formula  symmetry  theory  remark  result
HfNi2Si2  I4/mmm  DFT-r2SCAN  not checked against measurements  share of the projected density of states at the Fermi level (Hf s orbitals) 1 %; share of the projected density of states at the Fermi level (Hf p orbitals) 1 %; share of the projected density of states at the Fermi level (Hf d orbitals) 29 %; share of the projected density of states at the Fermi level (Si s orbitals) 2 %; share of the projected density of states at the Fermi level (Si p orbitals) 16 %; share of the projected density of states at the Fermi level (Si d orbitals) 1 %
MgPd5P  P4/mmm  DFT-r2SCAN  not checked against measurements  share of the projected density of states at the Fermi level (Mg s orbitals) 10 %; share of the projected density of states at the Fermi level (Mg p orbitals) 1 %; share of the projected density of states at the Fermi level (Pd s orbitals) 14 %; share of the projected density of states at the Fermi level (Pd p orbitals) 9 %; share of the projected density of states at the Fermi level (Pd d orbitals) 46 %; share of the projected density of states at the Fermi level (P s orbitals) 2 %
B20 PtAl  -  DFT-r2SCAN  not checked against measurements  share of the projected density of states at the Fermi level (Al s orbitals) 7 %; share of the projected density of states at the Fermi level (Al p orbitals) 45 %; share of the projected density of states at the Fermi level (Al d orbitals) 1 %; share of the projected density of states at the Fermi level (Pt s orbitals) 5 %; share of the projected density of states at the Fermi level (Pt p orbitals) 5 %; share of the projected density of states at the Fermi level (Pt d orbitals) 38 %
L12 PtCu3  -  DFT-r2SCAN  not checked against measurements  share of the projected density of states at the Fermi level (Pt s orbitals) 3 %; share of the projected density of states at the Fermi level (Pt p orbitals) 3 %; share of the projected density of states at the Fermi level (Pt d orbitals) 17 %; share of the projected density of states at the Fermi level (Cu s orbitals) 28 %; share of the projected density of states at the Fermi level (Cu p orbitals) 7 %; share of the projected density of states at the Fermi level (Cu d orbitals) 42 %
L11 PtCu  -  DFT-r2SCAN  not checked against measurements  share of the projected density of states at the Fermi level (Pt s orbitals) 5 %; share of the projected density of states at the Fermi level (Pt p orbitals) 3 %; share of the projected density of states at the Fermi level (Pt d orbitals) 65 %; share of the projected density of states at the Fermi level (Cu s orbitals) 10 %; share of the projected density of states at the Fermi level (Cu p orbitals) 2 %; share of the projected density of states at the Fermi level (Cu d orbitals) 15 %
Al5W  P6322  DFT-r2SCAN  not checked against measurements  share of the projected density of states at the Fermi level (Al s orbitals) 12 %; share of the projected density of states at the Fermi level (Al p orbitals) 42 %; share of the projected density of states at the Fermi level (Al d orbitals) 4 %; share of the projected density of states at the Fermi level (W p orbitals) 1 %; share of the projected density of states at the Fermi level (W d orbitals) 41 %
L21 ScCu2In  -  DFT-r2SCAN  not checked against measurements  share of the projected density of states at the Fermi level (In p orbitals) 19 %
W2N  I41/amd  DFT-r2SCAN  not checked against measurements; the lattice has imaginary phonons at 295 K in one or more functionals  share of the projected density of states at the Fermi level (W s orbitals) 2 %; share of the projected density of states at the Fermi level (W p orbitals) 2 %; share of the projected density of states at the Fermi level (W d orbitals) 87 %; share of the projected density of states at the Fermi level (N s orbitals) 1 %; share of the projected density of states at the Fermi level (N p orbitals) 8 %
α-MoSi2  -  DFT-r2SCAN  not checked against measurements  share of the projected density of states at the Fermi level (Mo p orbitals) 1 %; share of the projected density of states at the Fermi level (Mo d orbitals) 67 %; share of the projected density of states at the Fermi level (Si s orbitals) 1 %; share of the projected density of states at the Fermi level (Si p orbitals) 30 %; share of the projected density of states at the Fermi level (Si d orbitals) 2 %
half-Heusler MgNiBi  F-43m  DFT-r2SCAN  not checked against measurements  share of the projected density of states at the Fermi level (Mg s orbitals) 2 %; share of the projected density of states at the Fermi level (Mg p orbitals) 3 %; share of the projected density of states at the Fermi level (Ni s orbitals) 3 %; share of the projected density of states at the Fermi level (Ni p orbitals) 7 %; share of the projected density of states at the Fermi level (Ni d orbitals) 41 %; share of the projected density of states at the Fermi level (Bi s orbitals) 2 %
Heusler Pd2ScAl  Fm-3m  DFT-r2SCAN  not checked against measurements; the lattice has imaginary phonons at 295 K in one or more functionals  share of the projected density of states at the Fermi level (Pd p orbitals) 4 %; share of the projected density of states at the Fermi level (Pd d orbitals) 29 %
V3B4  Immm  DFT-r2SCAN  not checked against measurements  share of the projected density of states at the Fermi level (V d orbitals) 91 %; share of the projected density of states at the Fermi level (B p orbitals) 8 %
BaAg5  P6/mmm  DFT-r2SCAN  not checked against measurements  share of the projected density of states at the Fermi level (Ba s orbitals) 5 %; share of the projected density of states at the Fermi level (Ba p orbitals) 1 %; share of the projected density of states at the Fermi level (Ba d orbitals) 15 %; share of the projected density of states at the Fermi level (Ag s orbitals) 46 %; share of the projected density of states at the Fermi level (Ag p orbitals) 21 %; share of the projected density of states at the Fermi level (Ag d orbitals) 11 %
Heusler Rh2CuSn  Fm-3m  DFT-r2SCAN  not checked against measurements  share of the projected density of states at the Fermi level (Rh s orbitals) 3 %; share of the projected density of states at the Fermi level (Rh p orbitals) 1 %; share of the projected density of states at the Fermi level (Rh d orbitals) 77 %; share of the projected density of states at the Fermi level (Cu s orbitals) 1 %; share of the projected density of states at the Fermi level (Cu p orbitals) 1 %; share of the projected density of states at the Fermi level (Cu d orbitals) 10 %
Al2CuMg  Cmcm  DFT-r2SCAN  not checked against measurements  share of the projected density of states at the Fermi level (Mg s orbitals) 11 %; share of the projected density of states at the Fermi level (Mg p orbitals) 4 %; share of the projected density of states at the Fermi level (Al s orbitals) 10 %; share of the projected density of states at the Fermi level (Al p orbitals) 58 %; share of the projected density of states at the Fermi level (Al d orbitals) 1 %; share of the projected density of states at the Fermi level (Cu s orbitals) 3 %
V2B3  Cmcm  DFT-r2SCAN  not checked against measurements  share of the projected density of states at the Fermi level (V d orbitals) 91 %; share of the projected density of states at the Fermi level (B p orbitals) 8 %